Simulation summary

When the etch step (*O)3SiF + HF(g) + H2O(g) → (*O)2SiF2 + *OH + H2O(g) (HF breaking the Si-O back bond, with H2O as the proton's relay) on α-cristobalite SiO₂(101) surface with a coverage of 4.9 F/nm² (computational cell spanning 1.63 nm² in the surface plane) is calculated with HSE06-D3(BJ)//r²SCAN+rVV10 with a CCSD(T) cluster correction (remark: not checked against measurements; a better way to the gas may need less), the desorption energy of the gas-phase product is 0.54 eV.

We ran RPBE//r²SCAN+rVV10 on the reaction H* + H* → H2(g) (recombinative desorption) at neighbouring atoms of two dimers in one row (Si-H and Si-H) on otherwise clean pseudomorphic Si₀.₅Ge₀.₅(001)-2×1 on Si (−2.0% in-plane strain) (cell cross-section 2.36 nm² parallel to the surface) (remark: not checked against measurements; includes a rearrangement after desorption; one random arrangement of the alloy) and found that its product desorption energy is -0.13 eV.

We ran HSE06-D3(BJ)//r²SCAN+rVV10 on the etch step (*Si)3Si• + SF4(g) → (*Si)3SiF + SF3(g) (the dangling bond taking F from SF4) on Si(111), with one H on each top Si atom (1.15 nm² cell) (remark: not checked against measurements; a structure isn't fully relaxed; its electronic state is in doubt) and found that its desorption energy of the gas-phase product is 0.23 eV.

When the etch step *Ru + *OH + HBr(g) → *Ru-Br + H2O(g) (HBr turning OH into H2O; once the site has reacted with 1 HBr) on Ru(0001), with a quarter layer of O in hcp hollows (2×2) (simulation cell with a 1.01 nm² cross-section parallel to the surface) is calculated with RPBE//r²SCAN+rVV10 (remark: not checked against measurements; a better way to the gas may need less; other bonds change too; the reference surface relaxed to a lower form), the E_des of the gaseous product is -0.22 eV.

When the reaction NH3(g) + CH3* → NH2* + CH4(g) (exchange with a surface group; the molecule's H atom bonds to the surface group's C atom, and the rest of the molecule stays on the surface) at a surface Ga atom on H/GaN(0001), with the reaction site excluded from the H coverage (0.75 ML H coverage, H on an adjacent Ga, 1.05 nm² surface cell) is calculated with r²SCAN+rVV10 (remark: not checked against measurements; includes a rearrangement after desorption), the product desorption energy is -0.06 eV.

We ran ωB97M-V//r²SCAN+rVV10 on the etch step *Hf + *OH + HF(g) → *Hf-F + H2O(g) (HF turning OH into H2O; once the site has reacted with 1 HF) on pristine monoclinic HfO₂(001) (simulation cell with a 1.06 nm² cross-section parallel to the surface) (remark: not checked against measurements; a better way to the gas may need less; the surface is metastable, as it has a lower form) and found that its E_des of the gaseous product is 1.90 eV.

We ran HSE06-D3(BJ)//r²SCAN+rVV10 on the ligand transfer Cl* + Zn(C2H5)2 → C2H5* + ZnCl(C2H5), which hands C2H5 to a top Cu atom (originally bonded to 4 Cl) on CuCl2(001) (1.67 nm² cell) (remark: not checked against measurements; a lower magnetic state may exist; its electronic state is in doubt; the product has a lower form) and found that its E_des of the gaseous product is 1.31 eV.

We ran r²SCAN+rVV10 on the etch step *MoO + *O → MoO2(g) (the Mo is an adatom, and takes O from the terrace) on (110) surface of molybdenum carrying 8.0 O per nm² on the terrace (simulation cell with a 1.12 nm² cross-section parallel to the surface) (remark: not checked against measurements; the open-shell product is less sure) and found that its E_des of the gaseous product is 4.80 eV and its E_des of the product from its lowest-energy adsorbed state found is 5.33 eV.

When the reaction O-H* + Ta(NMe2)5 → O-Ta(NMe2)4* + HNMe2 (first ligand exchange) on hydroxylated (0001) surface of α-Al₂O₃ with a bridging OH density of 15.3 nm⁻² (cell cross-section 1.37 nm² parallel to the surface) is calculated with rev-vdW-DF2//r²SCAN+rVV10 (remark: not checked against measurements; includes a rearrangement after desorption; other bonds change too), the product desorption energy is -0.53 eV.

We ran r²SCAN+rVV10 on the etch step *OH + *OH → *O + H2O(g) (H2O forming from OH and a neighbouring OH; once the site has reacted with 2 HF) on pristine (101) facet of anatase TiO₂ (simulation cell with a 1.16 nm² cross-section parallel to the surface) (remark: not checked against measurements; a better way to the gas may need less) and found that its E_des of the gaseous product is 0.82 eV.

When the reaction N-H* + MgCp2 → N-Mg(C5H5)* + CpH (first ligand exchange) on β-Si3N4(0001) with 6.0 NH2 and 6.0 NH per nm² (1.50 nm² cell) is calculated with RPBE//r²SCAN+rVV10 (remark: not checked against measurements; includes a rearrangement after desorption), the product desorption energy is -1.03 eV.